Computed values

ordered Sn0.4Ge0.6(100) slab (C2/m, No. 12), 12.5 Å thick hydrogen-passivated film | vdW-DF-C09 | EA: 4.31 eV
Al4PAsSb2(010) slab (Cm, No. 8), d_slab = 10.4 Å | MS2 | EA: 4.43 eV
Ga3AlP3As (R3m), (11-20) surface, 9.7 Å film | vdW-DF-C09 | EA: 4.37 eV
AgHF2 (R-3m), (11-20) surface, 3.7 Å film | PBE | EA: 3.89 eV
W2MoS4Se2 (Cm), sheet, 2 layers | PBE+D3(BJ) (remark: doubtful) | EA: 4.43 eV
SiC(11-20) slab (P-6m2, No. 187), d_slab = 9.3 Å | HSE03 | EA: 4.20 eV [expt.: SiC (α (hexagonal), P63mc): electron affinity 3.3 eV]
ZrSSe (P3m1, No. 156), 2D sheet, 1 monolayer | PBE+D3(BJ) | EA: 5.18 eV
MgZnO2 (P3m1), (11-20) surface, 6.6 Å film | PBE | EA: 3.58 eV